Sc3In3HfSe8 [#166] / DFT-PBEsol / lowest zone-center optical phonon frequency (negative if imaginary): 36.35 cm-1
Li3BiSe4 [#65] / DFT-HSE06 / lowest zone-center optical phonon frequency (negative if imaginary): 25.14 cm-1
Sc2HfRu2 [#164] / DFT-HSE06 / lowest zone-center optical phonon frequency (negative if imaginary): 115.8 cm-1
Ba2IrNiO6 [Fm-3m], +3% biaxial strain in the (001) plane, other dimensions held / DFT-r2SCAN / lowest zone-center optical phonon frequency (negative if imaginary): 106.9 cm-1
RbCl2 [#139] / DFT-r2SCAN / lowest zone-center optical phonon frequency (negative if imaginary): 26.99 cm-1 / average ε_∞: 2.905 / zero-frequency electronic refractive index (directional average): 1.704 / linear birefringence (e-ray index minus o-ray index): 0.663
ScSeF [C2/m] / vdW-DF / lowest zone-center optical phonon frequency (negative if imaginary): 87.30 cm-1
TaAg2Cu3 [P4mm], at 4 GPa / DFT-HSE06 / lowest zone-center optical phonon frequency (negative if imaginary): 75.10 cm-1
PbMgC2O6 [#148] / PET-OMat-S (machine-learned potential) / lowest zone-center optical phonon frequency (negative if imaginary): 80.65 cm-1